Computed values

We ran PET-OMat-S (machine-learned potential) on ZrTi3Co2Ge2 (Pm) and found that its formation energy per atom is -0.53 eV/atom. We ran HSE on WMnMg2O6 (No. 14) (ferromagnetic (001) sheets with alternating magnetization) and found that its computed E_g is 2.15 eV. We ran HSE06+D3(BJ) on VOH3 (Aem2) and found that its maximum site-projected spin moment is 1.896 Bohr magnetons. When SrAg4Zn (P-6m2) is calculated with r²SCAN, the V/N is 21.1 Å³ per atom. When PbCo5Ge (No. 123) is calculated with MACE-MPA-0 (machine-learned potential), the elastic stiffness c44 is 26.86 GPa, the Poisson's ratio (Voigt–Reuss–Hill average) is 0.440, the v_L (polycrystal) is 4.226 km/s, the transverse sound velocity v_t of the polycrystalline aggregate is 1.381 km/s and the Debye temperature from elastic constants is 195.2 K. We ran MS-PBEl on Sr2CuAuO4 (C2/m) and found that its formation energy per atom is -1.54 eV/atom. We ran GGA-PBEsol on NiPt4Co2Fe (No. 10) (biaxially strained by +0.5% in the (100) plane) and found that its electronic DOS in a window of about ±0.2 eV centered on the Fermi energy is 1.153 states/eV per atom, its spin polarisation in the vicinity of the Fermi level is -57.41 %, its maximum site-projected spin moment is 2.879 Bohr magnetons, its E_strain is 0.815 meV atom⁻¹ and its avg. in-plane stress (+ = tension) is 2.014 GPa. When CoZnC4N4Se4 (No. 82) is calculated with r²SCAN (remark: doubtful: it includes the strain energy of another functional's geometry), the formation energy per atom is 0.13 eV/atom. When ZrNbSi2Bi2 (No. 99) (uniaxial [001] strain of -2.4%) is calculated with r²SCAN, the a-axis length is 3.796 Å, the c-axis length is 8.471 Å, the crystallographic density D_x is 8.955 g/cc, the mean nearest-neighbour (NN) spacing is 2.795 Å, the minimum distance from Si to its nearest neighbors is 2.684 Å and the d_max from Si to its first coordination shell is 2.794 Å. We ran DFT-LDA on Mn2BaN3 (No. 63) (remark: doubtful: it includes the strain energy of another functional's geometry) and found that its formation energy per atom is -1.06 eV/atom. When Zn2CuV (No. 123) is calculated with PET-OMat-S (machine-learned potential) (remark: not the ground state), the minimum optical phonon frequency ω_min at the Γ point (imaginary modes negative) is 124.1 cm⁻¹. When AuCd-type PtNb ([010]–[001] shear strain: +3.6%) is calculated with PET-OMAD-S (machine-learned potential), the E_strain is 4.341 meV atom⁻¹ and the shearing stress is 2.401 GPa. We ran PET-OMat-S (machine-learned potential) on Sn2Ni3Cu2 (No. 12) (biaxially strained by +0.75% in the (001) plane) and found that its E_strain is 0.895 meV atom⁻¹ and its avg. in-plane stress (+ = tension) is 1.171 GPa. We ran HSE06+D3 on C2H9N4O4P (No. 9) (under 1 GPa) and found that its computed direct band gap is 6.552 eV. We ran GW (G₀W₀@LDA) on cubic cesium lead chloride and found that its computed E_g is 3.40 eV. When C9H5N (No. 2) (under 3 GPa) is calculated with PBEsol+D3, the computed E_g is 2.77 eV. When ZrVCN (No. 99) (using the TiZrCN cell parameters) is calculated with GGA-PBEsol (remark: doubtful: two programs disagree under PBEsol), the reflectivity at 589 nm is 40.46 % and the optical constant k at λ = 589 nm is 2.069. We ran MEAM (force field) on Ni7Ti (No. 187) (remark: without LO-TO splitting) and found that its top zone-centre optical mode is 345 cm⁻¹. When Co2Pt4AuCu (P4mm) (+3% biaxial strain in the (110) plane) is calculated with HSE, the net magnetic moment μ is 0.69 μB/atom. When Ir5FeV4 (No. 123) is calculated with MACE-MPA-0 (machine-learned potential), the bulk modulus B_0 is 255 GPa. When GeBi2Sb2Te7 (No. 164) is calculated with DFT-LDA, the minimum optical phonon frequency ω_min at the Γ point (imaginary modes negative) is 18.75 cm⁻¹. We ran PET-MAD-S 1.6 (machine-learned potential) on Ba4AsS3 (No. 221) (remark: without LO-TO splitting) and found that its top zone-centre optical mode is 175 cm⁻¹. When Sc4AuAg2In (R-3m) is calculated with r²SCAN, the V/N is 20.4 Å³ per atom. When CaZnO2 (Pmmn) is calculated with MACE-MPA-0 (machine-learned potential), the minimum optical phonon frequency ω_min at the Γ point (imaginary modes negative) is -139.6 cm⁻¹.